Calculated properties

Formula  System  Functional  Result
zinc-blende Ge₀.₅Si₀.₅  substitutional cobalt on the germanium site (Co(Ge))  DD-RSH-CAM  distance between Co and its nearest neighbor Si in the 0 charge state 2.41 angstrom; Co dopant offset from the lattice site at q = 0 0.03 angstrom; distance between Co and its nearest neighbor Si in the -1 charge state 2.37 angstrom; Co dopant offset from the lattice site at q = -1 0.02 angstrom; distance between Co and its nearest neighbor Si in the -2 charge state 2.36 angstrom; Co dopant offset from the lattice site at q = -2 0.02 angstrom
C40 MoSi₂  cobalt interstitial (Coᵢ)  HSE  distance between Co and its nearest neighbor Si in the -1 charge state 2.01 angstrom